First-principles data

low-cristobalite SiO2(101) (NH2 coverage: 4.9 nm⁻²), band of the antisymmetric N-H stretch of NH2 bonded to Si (4 modes per cell) at the reacting site after the step N-H* + HfCl4 → N-HfCl3* + HCl, 1.6 nm² cell
functional: PBEsol
remark: not checked against measurements; one of several forms of this termination; the product may have lower forms; rough, from few k-points
infrared intensity per cell, sum of the two in-plane polarizations: 240 km/mol

zinc-blende GaAs (F-43m), interstitial C, charge +1, spin 1/2, about C2v symmetry
functional: HSE06
total arsenic spin population: 0.15 electrons
total carbon spin population: 0.69 electrons
total gallium spin population: 0.16 electrons

clean W(110), C atom (bonded to 3 C and Ru; one of 3 alike) of intact adsorbed (2,4-dimethylpentadienyl)(ethylcyclopentadienyl)ruthenium, coverage 0.88 per nm²
functional: r2SCAN ΔSCF on r2SCAN+rVV10 geometries
remark: not checked against measurements; partly dissociated, with a bond stretched by over 18%
core-level C 1s binding-energy shift (relative to C bonded to 3 C and Ru in gaseous Ru(EtCp)(dmpd), 1.43, 1.43, 1.50 and 2.15 Å from its heavy neighbours, after adding the adsorbate-free surface's work function): -0.34 eV
initial-state part of the C 1s shift (relative to C bonded to 3 C and Ru in gaseous Ru(EtCp)(dmpd), 1.43, 1.43, 1.50 and 2.15 Å from its heavy neighbours, after adding the adsorbate-free surface's work function): 2.08 eV
final-state (screening) part of the C 1s shift (relative to C bonded to 3 C and Ru in gaseous Ru(EtCp)(dmpd), 1.43, 1.43, 1.50 and 2.15 Å from its heavy neighbours, after adding the adsorbate-free surface's work function): -2.42 eV

GaN (wurtzite), Sc content 33.3% of cation sites, (0001) film at -2% biaxial strain, one quasi-random Ga32Sc16N48 cell
functional: LDA
remark: not checked against measurements
ε_11^S (static, ⊥ c): 10.66
ε_∥(0) for E ∥ c at fixed strain: 12.38

CH3CH(CH3)CH3 adsorbed on Al/Rh-terminated RhAl(110)
functional: RPBE//rev-vdW-DF2
remark: the same calculation in rev-vdW-DF2 missed its lab check
adsorption energy (negative values indicate binding): 0.22 eV
ΔE_form (ref. CH4(g) and H2(g)): 2.59 eV

CuAu-I GaAlAs2, O substituting for As, an ordered alloy
functional: r2SCAN with HSE06 band edges
remark: this method missed its lab check
highest stable charge q: 1 e
lowest charge state that is stable: -1 e

Si0.5Ge0.5(100)-p(2×2) (clean, buckled dimers), one impact of a neutral 25 eV Ar atom, incident along the normal, aimed at a point 0.1 Å from the highest Si atom, on a line that passes 0.10 Å from Si 0.9 Å below the top and 1.97 Å from Ge 3.1 Å below the top, slab at 0 K
functional: r2SCAN molecular dynamics
remark: one trajectory, not a mean
final KE of the retained atoms (t = 452 fs): 3.61 eV
ΔPE at the last time step (452 fs): 12.09 eV
energy extracted by the damping forces emulating the rest of the solid over the whole 452 fs run: 6.95 eV

t-phase (P42/nmc) Hf0.5Zr0.5O2 with La and Al dopants on 6.25% and 6.25% of the cation sites and compensating vacancies on 3.12% of the O sublattice, stress-free, one quasi-random Hf14Zr14La2Al2O62 cell
functional: r2SCAN+rVV10
remark: the tetragonal cell is distorted, and is tetragonal only on average
CN_eff(Al): 4.0
mean bond length at Al sites: 1.805 angstrom
CN_eff(O): 3.1
mean bond length at O sites: 2.108 angstrom

antipolar Pbca phase of Hf0.5Zr0.5O2 with Sc substituted on 18.8% of the cation sites and 4.69% of the O sites vacant for charge compensation, stress-free, one quasi-random Hf13Zr13Sc6O61 cell
functional: LDA
remark: not checked against measurements
smallest pseudocubic lattice constant: 5.002 angstrom
length of the middle pseudocubic axis: 5.033 angstrom
longest cell edge in the pseudocubic setting: 5.104 angstrom

InGaZnO4 in a low-density amorphous state at 5.24 g/cm³, O atom (bonded to 1 In and 2 Ga at 1.85 to 2.14 Å), defect-free, quenched sample 7
functional: LAK on r2SCAN geometries
remark: such values missed their lab check; a learned potential made the glass
C_Q(¹⁷O): 5.32 MHz

gas-phase DEA reaction e⁻ + MoBr → Mo⁻ + Br
functional: ωB97M-V//ωB97X-D3(BJ)
remark: not checked against measurements; includes a large, rough spin-orbit shift
thermodynamic threshold energy at 0 K: 2.59 eV

amorphous In-Ga-Zn-O (In:Ga:Zn = 2:1:3), O atom (bonded to 1 In, 1 Ga and 1 Zn at 1.87 to 2.03 Å), defect-free, quenched sample 2
functional: r2SCAN with semicore states
remark: such values missed their lab check; a learned potential made the glass
C_Q(¹⁷O): 5.21 MHz

a single Ru adatom on Ru(0001) with Si in a quarter of its top layer
functional: PBEsol
remark: not checked against measurements; the added element's arrangement is assumed
ΔE_hop, easy direction: 1.015 eV
activation energy for adatom exchange with a surface atom: 1.072 eV

gas-phase dissociative ionization e⁻ + Et2S → CH3CH2SCH2⁺ + CH3 + 2 e⁻, parent molecule: diethyl sulfide
functional: B2GP-PLYP-D3(BJ)//ωB97X-D3(BJ)
remark: not checked against measurements
thermodynamic threshold energy at 0 K: 10.16 eV

gas-phase dissociative ionization e⁻ + MgH(NMe2) → MgH + NMe2⁺ + 2 e⁻
functional: ωB97M-V//ωB97X-D3(BJ)
remark: not checked against measurements; a ground state's spin is unsure; the ion is taken intact, though it has a lower isomer
thermodynamic threshold energy at 0 K: 11.78 eV

PtSi (platinum monosilicide) (Pnma), freestanding 1.19-nm-thick (001)-oriented thin film, 16 atomic layers, both faces Si-terminated and cut 0.66 Å above the next Pt layer
functional: PBEsol on rescaled r2SCAN geometries
remark: not checked against measurements
energy ΔE above the bulk crystalline phase (T = 0 K): 0.270 eV per atom
surface excess energy based on nominal area at 0 K: 1.72 J/m^2